- TiMo5Ge2 (P-4m2, no. 115): hybrid DFT (HSE06) lowest optical phonon at the zone centre (negative if imaginary) 149.1 cm⁻¹
- CsCuI2 (P4/nmm, no. 129): DFT (r2SCAN) calculated smallest direct gap 1.269 eV
- Al5AsSb4 (R3m, no. 160): HSEsol calculated band gap 1.13 eV
- SrMg2InSn (I4mm): DFT (r2SCAN) formation energy -0.48 eV per atom
- Cs3Au2Br (Immm): DFT (r2SCAN) (remark: without LO-TO splitting) highest zone-center phonon 78 cm⁻¹
- Mo3Sb (Pm-3n, no. 223): PET-OMat-S (machine-learned potential) formation energy 0.10 eV per atom
- MoGa (Cmcm): DFT (LDA) density of states within about 0.2 eV of the Fermi level 0.847 states/eV per atom, mean Fermi velocity 3.460 10⁵ m/s
- IrCu3Al2 (Cmmm, no. 65): optB88-vdW volume 13.4 Å³ per atom